Simulation summary

According to r2SCAN+rVV10, a lone Cu adatom on the Zr-alloyed Al(111) surface, with Zr in 25% of top-layer sites (remark: this method missed its lab check on metal adatoms; the added element's arrangement is assumed; one such structure, met by chance) has an adsorption energy vs. the gas-phase atom in the incorporated or restructured geometry of -3.888 eV.
At the r2SCAN on HSE06 geometries level, the C-vacancy pair (CB–VN) in boron nitride (No. 216) (charge +1, spin 1/2, about C3v symmetry, nucleus: B with 4 N at 1.55 to 1.58 Å, 2.46 Å from the atom with the most spin, mean of 3 alike) shows a ¹¹B nuclear quadrupole coupling eQV_zz/h of 0.43 MHz and a site spin magnetisation (Voronoi-cell integration) of 0.019 electrons.
At the DFT (PBEsol) level, wurtzite Zn0.67Mg0.33O:Si with 4.17% cation-site substitution and 4.17% of cation sites vacant for charge compensation (stress-free, one quasi-random Zn28Mg16Si2O48 cell, uniform polarization reversal through the layered hexagonal structure) (remark: not checked against measurements) shows a ferroelectric switching barrier of 43.2 meV per formula unit, a relative energy of the reversed state (initial state = 0, dopants not redistributed) of -4.5 meV per formula unit and a c-axis spontaneous polarization, half the polarization change on switching of 80.5 μC/cm².
According to ωB97M-V//ωB97X-D3(BJ), gaseous Ti(O)H2 (name: dihydridooxotitanium) has an adiabatic EA of 1.80 eV.
According to r2SCAN on r2SCAN+rVV10 geometries, a C atom (in a molecule with no bond to the surface; bonded to 3 H and C) of intact adsorbed BuNH2 on silicon (100) surface (2×1) whose dimers each carry one hydrogen atom and one OH group, with all the groups on the same side of the row (coverage 0.85 per nm²) (remark: the surface is metastable, as it has a lower form) has an atoms-in-molecules (AIM) charge on C in the ground state of -0.03 e, a Bader charge of C with the core hole (hole charge included) of -1.08 e and a core-hole-induced increase in the adsorbate's Bader electron count (overestimates CT) of 0.05.
At the HSE06 on r2SCAN geometries level, an O atom (bonded to 1 Ga and 2 Zn at 1.82 to 2.00 Å) in amorphous GaZnO_x (Ga/Zn = 1/2) (defect-free, quenched sample 3) (remark: such values missed their lab check; a learned potential made the glass) shows an electric quadrupole coupling constant C_Q of the O-17 nucleus of -4.89 MHz.
According to hybrid DFT (HSE06), the oxygen-vacancy–fluorine complex near the interface of o-HfO2(100) grown on a-SiO2 (0.7 Å into the orthorhombic HfO2 from interface 1) (remark: one site in one model) has a total spin magnetisation in charge state +1 of 0.00 μ_B, a d(F–Hf), shortest bond of the F atom, q = +1 of 2.055 angstrom and an IAO atomic charge of F for the defect in charge state +1 of -0.48 e.
At the r2SCAN+rVV10//rev-vdW-DF2 level, the reaction N2O* → N2* + O* on Ru(0001) precovered with 2.5 acac per nm² (1.59 nm² cell, acac: acetylacetonate) (remark: not checked against measurements) shows a reaction energy for separately adsorbed reactants and products of -2.57 eV.
At the hybrid DFT (HSE06) level, isolated Si adatom on an unsupported 1T-PtSe2 monolayer (remark: the same atoms are lower as another defect; such sites, shapes and spins missed their lab check) shows a Bader partial charge on the Si atom, cell charge -1 of 2.11 e.
According to rev-vdW-DF2, the reaction Ir(cod)(Cp)* → Ir(Cp)* + cod* on Ir(100) (cod: 1,5-cyclooctadiene) (remark: this method missed its lab check; only an estimate, as no saddle converged) has a forward activation barrier from the adsorbed reactant of 3.10 eV and a TS energy vs. gas-phase reactant of 1.32 eV.
At the HSE06 (partly with r2SCAN force constants) + T-matrix and Boltzmann transport level, Cr on Sn's site in rutile SnO2 (P42/mnm) (neutral, 2 unpaired electrons, 1e20 defects/cm³, averaged over directions) (remark: the same calculation in r2SCAN missed its lab check; leaves out scattering by the defect's spin or reorientation) shows a relative reduction in κph (300 K) of 16 % and a defect-induced thermal resistivity at 300 K of 3.9 m K/kW.
According to RPBE on r2SCAN geometries, Sc on W's site in WSi2 (I4/mmm) (remark: not checked against measurements; may not be converged with the cell's size) has a heat of solution of scandium (references: bulk Sc and bulk W) of 0.84 eV.